When a neutral tin-site vacancy in CsRbSnCl6 (space group F-43m) (36-atom cell, from the pure elements) is calculated with MS2 (remark: doubtful: it includes the strain energy of another functional's geometry), the defect formation energy is 8.10 eV.
When a neutral Zn-on-Sb antisite (site 3 of 4) in Fe2ZnHgSb4 (space group P-3m1) (48-atom cell) is calculated with BLYP, the density of states N(E) averaged over approximately E_F ± 0.4 eV is 0.785 states/eV per atom, the spin polarization near E_F is -55.72 %, the net spin magnetisation per cell is 16.96 Bohr magnetons and the maximum site-projected spin moment is 1.543 Bohr magnetons.
We ran PBE+D3(BJ) on InGaS2 (space group P63mc) and found that its hole eff. mass (directional harmonic avg.) is 0.309 mₑ.
When C54-titanium disilicide (001) (12.7 Å film) is calculated with r2SCAN meta-GGA, the electron work function is 3.65 eV. In the lab, TiSi2 (Fddd) shows a work function of 3.95 eV.
We ran DFT (PBE) on CsRbO6Cl2 (space group R3m) (remark: doubtful) and found that its cell length c is 18.68 Å.
We ran DFT (PBEsol) on a sheet of Bi5SbSe9 (remark: doubtful: the cell and its end members may not have kept one structure) and found that its alloy formation energy referenced to the corresponding Bi2Se3 and Sb2Se3 sheets is -0.387 meV per atom.
When In2B3AlAs6 (space group Cm) is calculated with DFT (PBEsol), the formation energy from the elements is 0.10 eV/atom.
We ran LDA (VWN) on Zn substituting for Si (next to 6 Si, 2 Ta, 1 Ti and 3 W) in TiW2TaSi4 (space group Pmm2) (25% Zn) and found that its density of states N(E) averaged over approximately E_F ± 0.4 eV is 0.611 states/eV per atom.
When a (111) film of AlCu3 (about 8 Å thick) is calculated with revPBE, the computed VBM–CBM gap is 0.00 eV.
We ran DFT (PBE) on W2MoSi6 (space group C222) (remark: without LO-TO splitting) and found that its maximum zone-center phonon frequency (no LO-TO splitting) is 410 cm-1.
When a neutral gallium-site vacancy (site 1 of 2) in YGa2N3 (space group P3m1) (24-atom cell, from the pure elements) is calculated with r2SCAN meta-GGA, the defect formation energy is 6.72 eV.
When hexagonal BaVS3 (space group P63/mmc) is calculated with DFT (PBE), the formation energy from the elements is -1.38 eV/atom.